| Compound | Space group | Case | Method | Remark | Result |
|---|---|---|---|---|---|
| Ru6TiGe3Si3 | #156 | - | MACE-MPA-0 (machine-learned potential) | - | lowest Γ-point phonon frequency excluding acoustic modes (imaginary reported as negative) -129.2 cm-1 |
| antiperovskite ZnCo3N | - | FM spin arrangement | DFT (r2SCAN) | - | density of states within about 0.4 eV of the Fermi energy 0.553 states/eV per atom; DOS spin polarization near EF -51.09 %; largest on-site spin moment 1.244 μB |
| Al2AsSb | #21 | [100] axis strained by -4.5%, remaining dimensions unchanged | HSE06@PBE | - | calculated lowest direct band-gap energy E_dir 1.647 eV |
| Cd3SSeTe | #156 | - | DFT (r2SCAN) | - | elastic stiffness coefficient c33 81.37 GPa; elastic stiffness coefficient c44 12.85 GPa; VRH Poisson's ratio 0.360; polycrystalline longitudinal elastic wave velocity vl 3.606 km s⁻¹; polycrystalline transverse sound velocity 1.686 km s⁻¹; θD from elastic constants 182.9 K |
| HfGeO4 (hafnium germanate) | #119 | - | DFT-PBEsol | - | enthalpy of formation -2.6 eV/atom |
| CdSn2O5 | Cmcm | - | MACE-MPA-0 (machine-learned potential) | - | G_Hill 35.11 GPa; Hill Young's modulus EH 96.64 GPa; VRH Poisson's ratio 0.376; polycrystalline longitudinal elastic wave velocity vl 5.384 km s⁻¹; polycrystalline transverse sound velocity 2.400 km s⁻¹; θD from elastic constants 329.6 K |
| TaTiC2 | #59 | ε_[100] = +2.4%, uniaxial | MACE-MPA-0 (machine-learned potential) | - | average volume per atom 11 Å³/atom |
| Sn6Ti6Sc | #191 | - | SevenNet-0 (machine-learned potential) | - | bulk elastic modulus 85 GPa |
| CoRh | #166 | ε_[1-100] = +2%, uniaxial | DFT-PBEsol | - | magnetic moment per atom 1.1 μB per atom |
| TiSnPb2O6 | #99 | - | DFT-PBE | - | enthalpy of formation -1.8 eV/atom |
| empressite (AgTe) | - | - | DFT-PBE | - | reciprocal of the direction-averaged inverse hole effective mass 0.793 m₀ |
| HgZn3Se2Te2 | Pm | - | Stillinger-Weber (force field) | - | G_Hill 25.89 GPa; Hill Young's modulus EH 68.59 GPa; VRH Poisson's ratio 0.325; polycrystalline longitudinal elastic wave velocity vl 3.976 km s⁻¹; polycrystalline transverse sound velocity 2.026 km s⁻¹; θD from elastic constants 226.3 K |
| ZrNb2MoN4 | Cm | +3% biaxial strain in the (100) plane | PET-OMat-S (machine-learned potential) | - | average volume per atom 12 Å³/atom |
| TlInBi2 | P4/mmm | - | MACE-MPA-0 (machine-learned potential) | - | average volume per atom 31 Å³/atom |
| B2 PtHf | #221 | - | DFT-PBEsol | doubtful | G_Hill 33.13 GPa; Hill Young's modulus EH 94.16 GPa; elastic stiffness coefficient c12 186.6 GPa; VRH Poisson's ratio 0.421; polycrystalline longitudinal elastic wave velocity vl 3.725 km s⁻¹; polycrystalline transverse sound velocity 1.377 km s⁻¹ |
| Al3Ga2As5 | #160 | - | DFT (r2SCAN) | - | reciprocal of the direction-averaged inverse hole effective mass 0.198 m₀ |